Compound & Case & Method & Mean in-plane tensile surface stress [N/m] \\
\hline
(001)-oriented stannite Cu$_{2}$BeSnS$_{4}$ surface & outermost layer a half layer of Cu, subsurface 2 S & r²SCAN & -0.3 \\
(211)-oriented body-centered cubic Nb surface & outermost layer Nb, subsurface Nb & r²SCAN & 1.6 \\